Simulation summary

| compound | symmetry | system | functional | substitution energy E_sub [eV] |
|---|---|---|---|---|
| trigonal SrMn2Sb2 | P-3m1, no. 164 | point defect S_{Sb}, 1 in 12 | MACE-MPA-0 (machine-learned potential) | -1.23 |